Computed values

formula & space group & system & theory & remark & ⁶⁹Ga quadrupole coupling constant [MHz] & net spin within the atom's Voronoi cell [electrons] \\
\hline
beta-Ga2O3 & C2/m & S on O's site next to a vacancy of O, charge +1, spin 1/2, on the O site with 3 Ga at a mean 1.91 Å and the O site with 3 Ga at a mean 1.91 Å, about C1 symmetry, nucleus: Ga with 3 O at 1.85 to 1.89 Å, with the most spin & DD-PBE0 on HSE06 geometries & this charge is never the stable one & 16.9 & 0.400 \\
wurtzite GaN & - & Mn-B pair (MnGa–BGa), charge +1, spin 3/2, about C1 symmetry, nucleus: Ga with 4 N at 1.93 to 2.00 Å, 3.25 Å from the atom with the most spin & r2SCAN on HSE06 geometries & - & 15.7 & 0.011 \\